When a (10-11) slab of ordered Hf<sub>0.5</sub>Ti<sub>0.5</sub>As (space group P6<sub>3</sub>mc, no. 186) (terminated by Ti over As and, on the other side, terminated by As over Ti and As) is calculated with r2SCAN, the surface energy averaged over both terminations is 1.30 J/m² and the average tensile surface stress (τ<sub>11</sub> + τ<sub>22</sub>)/2 is 0.8 N/m. When the Sr<sub>Ag</sub> defect in K<sub>2</sub>AgSb (space group Cmcm, no. 63) (at the allowed chemical potentials that minimize its formation energy) is calculated with r2SCAN+rVV10 with HSE06 band edges (remark: further charges may be stable), the formation energy with the Fermi level at midgap is 1.48 eV. When the (201) surface of Pr2Be2GeO7 (space group P-421m) (ending in 2 O over O, from the bulk band edges) is calculated with r2SCAN (remark: 4f levels left out), the VBM depth below vacuum is 6.35 eV. We ran r2SCAN+rVV10 with HSE06 band edges on the Va<sub>Ga</sub> defect in beta-GaS (space group P6<sub>3</sub>/mmc, no. 194) (at the allowed chemical potentials that minimize its formation energy) and found that its formation energy with the Fermi level at midgap is 2.09 eV. When the dilute O<sub>N</sub> defect in Ti<sub>2</sub>AlN MAX phase is calculated with r2SCAN (remark: with a chemical potential of -3.98 eV for the replaced atom), the impurity solution energy relative to its pure element is -5.23 eV. When a Ga<sub>Si</sub>-C<sub>i</sub> pair in 4H-SiC is calculated with HSE06, the (0/+1) CTL above the VBM is 1.57 eV, the (0/+1) CTL below the CBM is 1.57 eV, the (-1/0) CTL above the VBM is 2.04 eV and the (-1/0) CTL below the CBM is 1.10 eV. When the N<sub>S</sub> defect in Cu<sub>2</sub>In<sub>2</sub>SeS<sub>3</sub> (space group C2, no. 5) (Wyckoff position 2b at (0, 0.21, 0.5), most favourable chemical potential limit for the defect) is calculated with r2SCAN with HSE06 band edges, the energy of formation for net charge 0 with the electron chemical potential at the VBM is 3.03 eV and the energy of formation for net charge -1 with the electron chemical potential at the VBM is 3.21 eV. When chalcopyrite CuGaTe<sub>2</sub> is calculated with r2SCAN+rVV10, the enthalpy of formation is -0.32 eV atom⁻¹. As measured, it has a formation enthalpy of -168.2 kJ/mol.